crystal & case & method & remark & result \\
\hline
CHCCHC(ads) → CCHC(ads) + CH(ads) on Ni(111) & - & r2SCAN+rVV10//rev-vdW-DF2 & not checked against measurements & reaction energy (each species adsorbed separately) 0.58 eV \\
reaction CH3OH* → CH3* + OH* on Rh(111) precovered with 1.9 acac per nm² & 1.57 nm² cell, acac: acetylacetonate & rev-vdW-DF2 & not checked against measurements & reaction energy (each species adsorbed separately) -0.03 eV \\
hydroxylated wz-ZnO(0001) with 5.6 bridging OH per nm² & reaction O-H* + HfCl4 → O-HfCl3* + HCl (first ligand exchange), slab model with a 1.08 nm² lateral cell & rev-vdW-DF2//r2SCAN+rVV10 & not checked against measurements; the polar slab has an unscreened field & reaction energy (from the separated reactants to the separated products) -1.72 eV; reaction energy (from the separated reactants to the separated products, at the best site found) -2.16 eV \\
pristine W(110) & reaction HfCp2Cl2 → Hf(C5H5)2Cl* + Cl* (HfCp2Cl2 = dichlorobis(cyclopentadienyl)hafnium) at a full inhibitor layer of bis(dimethylamino)dimethylsilane (bound by SiMe2(NMe2)2 → SiC4H12N* + C2H6N*; 1.3 per nm²), 1.48 nm² of surface per supercell & rev-vdW-DF2//r2SCAN+rVV10 & not checked against measurements; a product has no bond to the surface, and might desorb; the inhibitors move aside, over an unknown barrier & reaction energy (from the separated reactants to the adsorbed products) 0.67 eV \\
surface reaction CCHCHCHCC* + O* ⟶ CCHCCHCC* + OH* on the Ru(10$\bar{1}$5) slab & - & optB88-vdW//rev-vdW-DF2 & not checked against measurements & reaction energy (each species adsorbed separately) 1.02 eV \\
Mo–PF$_{2}$ bond cleavage in adsorbed Mo(PF$_{2}$), giving Mo* + PF$_{2}$*, on Mo(110) & - & optB88-vdW//rev-vdW-DF2 & this method puts whole depositions too far uphill & reaction energy (each species adsorbed separately) -0.11 eV \\
Si(100)(2×1)-H, one H atop each dimer atom & etch step F2(g) → F (on a further Si and a further Si) + F (on its neighbour Si), with the surface's Si-Si parted (the first reaction of F2 near the Si-Si back bond of (*Si)2(*SiH)SiF), periodic surface cell, 1.18 nm² in area & rev-vdW-DF2//r2SCAN+rVV10 & not checked against measurements & reaction energy (from the separated reactants to the product) -5.44 eV \\
loss of one F atom from adsorbed SiF2I2 to the surface, forming SiFI2* and F*, on Si-terminated NbSi2(10-12) & - & optB88-vdW//rev-vdW-DF2 & not checked against measurements & reaction energy (each species adsorbed separately) -0.76 eV \\
reaction Ni(Me-amd)* → Ni(CH3NC(CH3)NCH2)* + H* on Ni-terminated δ-Ni2Si(100) (axes b < a < c) & Me-amd: N,N'-dimethylacetamidinate & r2SCAN+rVV10//rev-vdW-DF2 & this method puts whole depositions too far uphill & reaction energy (each species adsorbed separately) 0.26 eV \\
amorphous Si3N4 with 4.3 F and 4.3 NH per nm² & reaction aniline → NHPh* + H* (by N-H scission, opening one of the surface's Si-N bonds), 1.16 nm² cell & HSE06-D3(BJ)//r2SCAN+rVV10 & not checked against measurements; its edge-sharing tetrahedra may be unusually reactive; one patch of a glass that a learned potential made; the slab has a lower form & reaction energy (from the separated reactants to the adsorbed products) -1.32 eV \\
reaction Al(CH3CH(CH2)CH3)3Cl* + Ti(CH3)Cl2* → Al(CH3CH(CH2)CH3)2Cl* + Ti(CH3CH(CH2)CH3)(CH3)Cl2* on Al-terminated γ-TiAl(110) & - & rev-vdW-DF2 & this method puts whole depositions too far uphill & reaction energy (each species adsorbed separately) -0.61 eV \\
fluorine-passivated α-Al$_{2}$O$_{3}$(0001) with 15.3 fluorine atoms per nm² & ligand transfer F* + AlCl(CH3)2 → Cl* + AlF(CH3)2, which hands Cl to a top Al atom (originally bonded to 3 O and 3 F), periodic surface cell, 1.37 nm² in area & r2SCAN+rVV10 & not checked against measurements; a surface atom is also pulled from its site & reaction energy (from the separated reactants to the adsorbed products, before desorption) 0.71 eV \\
hydroxylated m-ZrO$_{2}$($\bar{1}$11), bridging OH coverage 4.5 nm⁻² & reaction O-H* + hexyne → O-(hexyne·H)* (hexyne = 3-hexyne), 1.33 nm² of surface per supercell & ωB97M-V//r2SCAN+rVV10 & not checked against measurements & reaction energy (from the separated reactants to the adsorbed products, with the surface annealed) -1.09 eV \\
elementary step SiHOH* + * → OH* + SiH* on Si-terminated Mo$_{3}$Si(110) & - & r2SCAN+rVV10//rev-vdW-DF2 & not checked against measurements & reaction energy (each species adsorbed separately) 0.31 eV \\
elementary step AlHI* → AlI* + H* at the Al/Rh-terminated (110) surface of RhAl & - & optB88-vdW//rev-vdW-DF2 & this method puts whole depositions too far uphill; a bond is so stretched that an adsorbate may be little more than its pieces & reaction energy (each species adsorbed separately) -0.14 eV \\
Ge(001)-(2×1) with no spectator adsorbates around the reaction site & reaction BH* → B* + H* (decomposition of an adsorbed fragment; the group's H moves to a surface Ge atom that is bonded to its site) bridging neighbouring atoms of two dimers in one row (Ge and Ge), slab model with a 2.56 nm² lateral cell & rev-vdW-DF2//r2SCAN+rVV10 & not checked against measurements; other bonds change too; the surface rearranged as it relaxed & reaction energy 0.92 eV \\
methyl-functionalized amorphous SiO$_{2}$ (model of SiOCH) with 2.8 Si-CH$_{3}$/nm² and 1.4 OH/nm² & reaction O-H* + SiCl4 → O-SiCl3* + HCl, 1.45 nm² of surface per supercell & rev-vdW-DF2//r2SCAN+rVV10 & not checked against measurements; one patch of a glass that a learned potential made; the slab may have a lower form & reaction energy (from the separated reactants to the adsorbed products) -0.69 eV; reaction energy (from the separated reactants to the separated products) -0.46 eV; desorption energy of the gaseous product 0.23 eV \\
elementary step OSiO* → SiO* + O* at the Al/Ir-terminated (110) surface of IrAl & - & optB88-vdW//rev-vdW-DF2 & not checked against measurements; a pose that displaces a surface atom is lower & reaction energy (each species adsorbed separately) 0.98 eV \\
bare (100) face of TiN & reaction Zr(NMe2)4 → Zr(NMe2)3* + NMe2* (Zr(NMe2)4 = tetrakis(dimethylamido)zirconium), 1.16 nm² of surface per supercell & RPBE//r2SCAN+rVV10 & not checked against measurements & reaction energy (from the separated reactants to the adsorbed products) 1.13 eV \\
HBr_ads → Br_ads + H_ads on the Si termination of C49-TiSi$_{2}$(021) (unit cell with a < c < b) & - & rev-vdW-DF2 & not checked against measurements & reaction energy (each species adsorbed separately) -1.75 eV \\
the reaction BH2OC(CH3)(CHC(CH3)(O))* → BHOC(CH3)(CHC(CH3)(O))* + H* on Ir(111) & - & RPBE//rev-vdW-DF2 & not checked against measurements & reaction energy (each species adsorbed separately) -0.12 eV \\
clean Si(001)-(2×1) with its surface layer replaced by As & reaction 2 As (top layer) → As2(g) + a dimer vacancy (desorption of a group V dimer) at the two atoms of one dimer (bare As and bare As), slab model with a 2.36 nm² lateral cell & RPBE//r2SCAN+rVV10 & not checked against measurements; for the first to leave a perfect terrace; its electronic state is in doubt & reaction energy (to the separated products) 5.42 eV \\
the reaction Al(N(CH3)2)(Me-amd)* → Al(Me-amd)* + N(CH3)2* on Al/Sc-terminated Al3Sc(111) & Me-amd: N,N'-dimethylacetamidinate & r2SCAN+rVV10//rev-vdW-DF2 & this method puts whole depositions too far uphill & reaction energy (each species adsorbed separately) 0.54 eV \\
hydroxylated ($\bar{1}$11) surface of monoclinic HfO$_{2}$, bearing 2.3 terminal and 2.3 bridging OH groups per square nanometre & reaction O-Hf(NMe2)3* + O → O-Hf(NMe2)2(NMeCH2)* + OH (hydrogen abstraction by a radical; following O-H* + Hf(NMe2)4 → O-Hf(NMe2)3* + HNMe2; the grafted Hf is bonded to two O of the surface), slab model with a 1.31 nm² lateral cell & HSE06-D3(BJ)//r2SCAN+rVV10 & not checked against measurements & reaction energy (from the separated reactants to the separated products) -0.63 eV; reaction energy (from the separated reactants to the separated products, at the best site found) -0.70 eV \\
amorphous TiO2 with 4.1 OH per nm² & reaction [C4H9S]* + Hf(NMe2)4 → NMe2* + [C4H9S]Hf(NMe2)3 (Hf(NMe2)4 = tetrakis(dimethylamido)hafnium) at a full inhibitor layer of butanethiol (bound by BuSH + OH* → C4H9S* + H2O; 2.7 per nm²), less one molecule per cell,, 1.46 nm² cell & rev-vdW-DF2//r2SCAN+rVV10 & not checked against measurements; one patch of a glass that a learned potential made & reaction energy (from the separated reactants to the separated products) -0.04 eV \\
model native oxide of Mo: a-MoO$_{3}$, 4.1 OH nm⁻² & reaction O-H* + HfCl4 → O-HfCl3* + HCl at a full inhibitor layer of (dimethylamino)trimethylsilane (bound by SiMe3(NMe2) + H* → SiC3H9* + C2H7N; 2.7 per nm²), 1.46 nm² of surface per supercell & r2SCAN+rVV10 & not checked against measurements; a surface atom is drawn up, over an unknown barrier; one patch of a glass that a learned potential made & reaction energy (from the separated reactants to the separated products) 0.29 eV \\
bare Cu(111) & reaction SiMe2(nBu)(NMe2) → C8H20NSi* + H* (by C-H scission; SiMe2(nBu)(NMe2) = butyl(dimethylamino)dimethylsilane), 1.48 nm² cell & optB88-vdW//r2SCAN+rVV10 & not checked against measurements & reaction energy (from the separated reactants to the adsorbed products, with the surface annealed) -0.48 eV \\
−3.0% in-plane-strained GaN(10$\bar{1}$0) with no spectator adsorbates & reaction H* + H* → H2(g) (recombinative desorption) at two bonded surface atoms (Ga-H and N-H), slab model with a 1.24 nm² lateral cell & HSE06-D3(BJ)//r2SCAN+rVV10 & not checked against measurements & reaction energy (to the separated products) 2.10 eV; reaction energy (to the adsorbed products, before desorption) 1.89 eV; desorption energy of the gaseous product 0.22 eV \\
otherwise H-covered 4H-SiC(000-1) with bilayer steps & reaction CH3* + H* → CH2* + H2(g) (elimination from an adsorbed fragment; the group's H leaves with the other site's H, and its C atom bonds to that site) at an atom of a step's edge and the lower terrace's nearest (Si-CH3 and C-H), 2.62 nm² cell & ωB97M-V//r2SCAN+rVV10 & not checked against measurements & reaction energy (to the separated products) 2.67 eV; reaction energy (to the adsorbed products, before desorption) 2.61 eV; desorption energy of the gaseous product 0.06 eV \\